## clean copper (111) surface, reaction HfCl4 → HfCl4* (between the inhibitors) at a full inhibitor layer of p-toluidine (bound by toluidine → C7H8N* + ½ H2; 4.0 per nm²), less one molecule per cell,, at a gas pressure of 10 Pa, in a 1.48 nm² simulation cell
transition-state theory on rev-vdW-DF2//r2SCAN+rVV10 results
remark: not checked against measurements; from a constrained structure, not a true saddle; the inhibitors move aside, over an unknown barrier; the top may be a constrained point on the way into the layer; with estimated vibrations
log₁₀ of the net reaction rate per surface site (s⁻¹) at 150 °C, side reactions ignored: -3.4
log₁₀ of the net reaction rate per surface site (s⁻¹) at 250 °C, side reactions ignored: -2.7
log₁₀ of the net reaction rate per surface site (s⁻¹) at 350 °C, side reactions ignored: -2.2

## clean molybdenum (110) surface, reaction [C4H9S]* + MoF6 → F* + [C4H9S]MoF5* at a full inhibitor layer of butanethiol (bound by BuSH → C4H9S* + ½ H2; 5.9 per nm²), at a gas pressure of 10 Pa, in a 1.54 nm² simulation cell
transition-state theory on r2SCAN+rVV10 results
remark: not checked against measurements; each molecule is taken to wait as the bound ion; from a constrained structure, not a true saddle; the adsorbed precursor is ionized, so this holds only at about one per cell; the product can fall back, so it assumes a further step that takes 1 s; the top may be a constrained point on the way into the layer; with estimated vibrations
log₁₀ of the net reaction rate per surface site (s⁻¹) at 250 °C, side reactions ignored: -4.2
log₁₀ of the net reaction rate per surface site (s⁻¹) at 400 °C, side reactions ignored: -1.5
log₁₀ of the net reaction rate per surface site (s⁻¹) at 550 °C, side reactions ignored: -3.0